Simulation summary

Mg3Rh in Cmcm, no. 63 by r2SCAN → E_f -0.3 eV per atom